{"compound": "N3NbTaTi", "space_group": "P3m1", "method": "GGA-PBEsol", "D(E) averaged from about 0.2 eV below to about 0.2 eV above E_F [states/eV per atom]": 0.433}
{"compound": "L10-ordered FePt", "system": "+1.6% biaxial strain parallel to (001), zero out-of-plane strain", "method": "GGA-PBEsol", "remark": "not the ground state", "mean nearest-neighbor separation [Å]": 2.664, "distance from iron to the closest atom in its first coordination shell [Å]": 2.664, "longest Fe–neighbour distance in the first coordination sphere [Å]": 2.746}
{"compound": "GeMn7", "space_group": "Fm-3m", "method": "DFT-LDA", "D(E) averaged from about 0.2 eV below to about 0.2 eV above E_F [states/eV per atom]": 2.003, "spin polarization P close to the Fermi level [%]": 9.14, "largest local spin magnetic moment μ_spin [μB]": 2.549}
{"compound": "Cu6SnWS8", "space_group": "F-43m", "method": "GGA-PBEsol", "V/N [A^3/atom]": 19.3}
{"compound": "UPtPb", "space_group": "P-62m", "method": "PET-OMat-S (machine-learned potential)", "remark": "without LO-TO splitting", "highest-frequency Γ mode without LO–TO splitting [1/cm]": 134}
{"compound": "HgMg3S4", "space_group": "R3m", "method": "r²SCAN", "modulus of rigidity (Hill average) [GPa]": 19.07, "Young's modulus (Voigt–Reuss–Hill average) [GPa]": 51.75, "second-order elastic constant C11 [GPa]": 91.87, "second-order elastic constant C12 [GPa]": 47.37, "second-order elastic constant C13 [GPa]": 40.89}
{"compound": "HgSe7TeZn7", "space_group": "P3m1", "system": "+2% [0001] uniaxial strain, lateral dimensions fixed", "method": "GGA-PBEsol", "strain-induced change in total energy [meV/atom]": 3.161, "σ (uniaxial, tension positive) [GPa]": 2.221}
{"compound": "C2F3N", "space_group": "P2_1/c", "system": "pressure: 1.5 GPa", "method": "GAM", "remark": "doubtful", "harmonic average of the effective mass of holes over crystal directions [m0]": 5.791}
{"compound": "Al2Cu4NiTi", "space_group": "Pmmm", "system": "+2% biaxial strain parallel to (010), zero out-of-plane strain", "method": "r²SCAN", "mean nearest-neighbor separation [Å]": 2.600, "distance from copper to the closest atom in its first coordination shell [Å]": 2.579, "longest Cu–neighbour distance in the first coordination sphere [Å]": 2.839}
{"compound": "MoFe7", "space_group": "P-6m2", "method": "vdW-DF-C09", "remark": "doubtful: it includes the strain energy of another functional's geometry", "formation energy from the elements [eV/atom]": 0.01}
{"compound": "Ni7Zn3", "space_group": "C2/m", "method": "MACE-MPA-0 (machine-learned potential)", "lowest zone-center optical phonon frequency (negative if imaginary) [1/cm]": 100.2}
{"compound": "Au2Ga2Pb", "space_group": "P6_3/mmc", "method": "r²SCAN", "remark": "doubtful", "D(E) averaged from about 0.2 eV below to about 0.2 eV above E_F [states/eV per atom]": 0.339, "modulus of rigidity (Hill average) [GPa]": 15.66, "Young's modulus (Voigt–Reuss–Hill average) [GPa]": 43.92, "Poisson's ratio (Hill)": 0.402, "longitudinal sound velocity v_l (polycrystalline) [km s⁻¹]": 2.900, "polycrystalline transverse sound velocity [km s⁻¹]": 1.173}
{"compound": "Rb2LaYO4", "space_group": "P2/m", "method": "vdW-DF-cx", "effective mass of electrons [m0]": 0.62}
{"compound": "In2NTi6", "space_group": "P-3m1", "method": "r²SCAN", "D(E) averaged from about 0.2 eV below to about 0.2 eV above E_F [states/eV per atom]": 1.079}
{"compound": "As4LaY3", "space_group": "Cmmm", "method": "PET-OMat-S (machine-learned potential)", "modulus of rigidity (Hill average) [GPa]": 43.92, "Young's modulus (Voigt–Reuss–Hill average) [GPa]": 108.9, "Poisson's ratio (Hill)": 0.239, "longitudinal sound velocity v_l (polycrystalline) [km s⁻¹]": 4.771, "polycrystalline transverse sound velocity [km s⁻¹]": 2.793, "Debye temperature (elastic) [K]": 311.2}
{"compound": "Ag2AuCu4In2", "space_group": "C2/m", "method": "r²SCAN", "cell length a [Å]": 9.270, "b lattice parameter [Å]": 3.632, "unit-cell parameter c [Å]": 8.817, "theoretical density [g/cm³]": 10.57, "mean nearest-neighbor separation [Å]": 2.672, "∠(a, c) of the conventional cell [°]": 108.4}
{"compound": "C4Hf5O", "space_group": "R-3m", "method": "r²SCAN", "D(E) averaged from about 0.2 eV below to about 0.2 eV above E_F [states/eV per atom]": 0.267, "modulus of rigidity (Hill average) [GPa]": 166.3, "Young's modulus (Voigt–Reuss–Hill average) [GPa]": 402.9, "second-order elastic constant C11 [GPa]": 477.9, "second-order elastic constant C12 [GPa]": 108.1, "second-order elastic constant C13 [GPa]": 123.3}
{"compound": "Ca2HgSn", "space_group": "Fm-3m", "method": "GGA-PBEsol", "V/N [A^3/atom]": 26.9}
{"compound": "AlIn3Sr4", "space_group": "Pmm2", "system": "[100], [001] shear strain component = +2.4%", "method": "DFT-LDA", "D(E) averaged from about 0.2 eV below to about 0.2 eV above E_F [states/eV per atom]": 0.535, "strain-induced change in total energy [meV/atom]": 0.508, "shear stress τ [GPa]": 0.194}
{"compound": "Ge2MoNi2Pd", "space_group": "P4mm", "system": "[110], [001] shear strain component = +5.4%", "method": "GGA-PBEsol", "D(E) averaged from about 0.2 eV below to about 0.2 eV above E_F [states/eV per atom]": 0.849, "strain-induced change in total energy [meV/atom]": 6.944, "shear stress τ [GPa]": 3.052}
{"compound": "Cu4Sc3", "space_group": "I4/mmm", "system": "biaxially strained by +0.8% in the (001) plane", "method": "r²SCAN", "V/N [A^3/atom]": 16.4}
{"compound": "Cu2Ga2HfZr", "space_group": "P-6m2", "method": "HSE", "calculated energy gap [eV]": 0.00}
{"compound": "Ti4Ru2Fe4Ir2Zn3Ga", "space_group": "Fmm2", "system": "at 6 GPa", "method": "GGA-PBEsol", "V/N [A^3/atom]": 12.7}
{"compound": "Al6NP4As", "space_group": "P3m1", "system": "at 2 GPa", "method": "M06-SX", "calculated minimum direct band gap [eV]": 1.209, "median ħω of optical transitions [eV]": 5.971}
{"compound": "AgAuBr6Na8", "space_group": "Immm", "method": "SG4", "calculated minimum direct band gap [eV]": 1.461}
{"compound": "Cd4S4SeZn", "space_group": "R3m", "method": "SevenNet-0 (machine-learned potential)", "second-order elastic constant C44 [GPa]": 11.17, "Poisson's ratio (Hill)": 0.378, "longitudinal sound velocity v_l (polycrystalline) [km s⁻¹]": 3.902, "polycrystalline transverse sound velocity [km s⁻¹]": 1.728, "Debye temperature (elastic) [K]": 196.8}
{"compound": "SrGa2As2", "space_group": "P63/mmc", "method": "PET-OMat-S (machine-learned potential)", "formation energy from the elements [eV/atom]": -0.63}
{"compound": "Mg2TaS3", "space_group": "P-3m1", "method": "rSCAN", "D(E) averaged from about 0.2 eV below to about 0.2 eV above E_F [states/eV per atom]": 0.252}
{"compound": "Mg2O4Sn", "space_group": "C2/m", "system": "uniaxial [100] strain of -0.75%", "method": "GGA-PBEsol", "V/N [A^3/atom]": 11.4}
{"compound": "HgInAsSe", "space_group": "R3m", "system": "+2.25% shear strain between [1-100] and [11-20]", "method": "GGA-PBEsol", "strain-induced change in total energy [meV/atom]": 1.001, "shear stress τ [GPa]": 0.513}
{"compound": "Ta3Ti2W3", "space_group": "Immm", "method": "HSE", "V/N [A^3/atom]": 16.9}
{"compound": "beta-USi2", "space_group": "P6/mmm", "system": "+2% biaxial strain in the (10-10) plane", "method": "HSE", "calculated energy gap [eV]": 0.00}